DFT (r2SCAN) gives interstitial H in amorphous In-Zn oxide (In:Zn = 1:1) (mean over sites, Fermi level at the conduction band minimum, against ½H2) (remark: a learned potential made the glass; not checked against measurements; some of its traps are shallow in r2SCAN, and may ionise in a larger cell) a formation energy of the defect in the -1 charge state of 0.98 eV and an E_form at charge -1 (only hydride sites included at charge -1) of 1.45 eV.

RPBE//rev-vdW-DF2 predicts that CHCHO adsorbed on Rh(111) (remark: the same calculation in rev-vdW-DF2 missed its lab check) has an E_f [CH₄(g)/H₂O(g)/H₂(g) reference] of 3.18 eV.